We ran GLLB-SC on CH3Cl3Sn (Pnma) and found that its computed smallest direct gap is 6.211 eV.